| Formula | System | Functional | Remark | Result |
|---|---|---|---|---|
| Hf migration along the Ti-terminated Ir(111)/TiN(111) coincidence interface | domain-matched at 16:13 surface unit cells, 13.9° twist, TiN carrying strains of 0.8% and 0.8% | r²SCAN | this method missed its lab check; an idealized interface | energy penalty for substitutional occupancy by Hf relative to its most stable state there 0.00 eV |
| boundary diffusion of Hf in fcc Cu along the Σ11 (113)[1-10] symmetric tilt boundary | - | GGA-PBEsol | the same calculation in r2SCAN missed its lab check | energy penalty for substitutional occupancy by Hf relative to its most stable state there 0.00 eV; relative energy of the substitutional Hf–vacancy pair on Cu sites, referenced to the most stable Hf state there 0.23 eV |